First-principles data

Calculations on the band of the skeletal bend at CH bonded to two C and Zr (mixed with the bend of CH bonded to two C and Zr; skeletal bend at Zr bonded to five C, two N and O; the higher in wavenumber of 2 such; 2 modes per cell) at the reacting site after the step O-SiMe3* + ZrCp(NMe2)3 → O-Zr(C5H5)(NMe2)2* + SiMe3(NMe2) (earlier: SiMe3(NMe2) binds at O-H and loses NMe2 as HNMe2) on SiO₂(101) (α-cristobalite, 4.9 single silanols/nm²) (1.6 nm² cell) with rev-vdW-DF2 (remark: such values missed their lab check in r2SCAN+rVV10; the product may have lower forms) yield a harmonic wavenumber (intensity-weighted mean) of 834 cm-1.